Calculated properties

According to r2SCAN+rVV10, Ta2MoSe6 (space group C2/m, #12) has an electrons per atom (filled shells, Ta 5d) of 3.8, an electrons per atom (filled shells, Mo 4d) of 5.3, a band centre from the Fermi level (filled shells, Mo 4d) of -2.64 eV, an electrons per atom (filled shells, Se 4p) of 4.3 and a band centre from the Fermi level (filled shells, Se 4p) of -3.32 eV.
According to r2SCAN+rVV10, C9H18N4O6 (space group P1, #1) has an electrons per atom (filled shells, C 2p) of 2.4, a band centre from the valence band top (filled shells, C 2p) of -5.12 eV, an electrons per atom (filled shells, H 1s) of 0.6, a band centre from the valence band top (filled shells, H 1s) of -5.90 eV, an electrons per atom (filled shells, O 2p) of 4.7 and a band centre from the valence band top (filled shells, O 2p) of -3.09 eV.
According to r2SCAN+U, GdCo2CmO6 (space group Pmc2_1, #26) has an electrons per atom (filled shells, Cm 6d) of 1.2, a band centre from the valence band top (filled shells, Cm 6d) of -3.58 eV, an electrons per atom (filled shells, Cm 5f) of 7.1, a band centre from the valence band top (filled shells, Cm 5f) of -0.76 eV, an electrons per atom (filled shells, O 2p) of 4.9 and a band centre from the valence band top (filled shells, O 2p) of -3.11 eV.
At the r2SCAN+rVV10 level, arsenic trisulfide (space group Pnma, #62) shows an electrons per atom (filled shells, As 4s) of 1.9, a band centre from the valence band top (filled shells, As 4s) of -10.07 eV, an electrons per atom (filled shells, As 4p) of 2.6, an electrons per atom (filled shells, S 3p) of 4.4 and a band centre from the valence band top (filled shells, S 3p) of -2.80 eV.